SG4 run on GaAlP2 [R-3m], (11-20) surface, 9.6 Å film finished: surface energy per unit area = 0.94 J/m2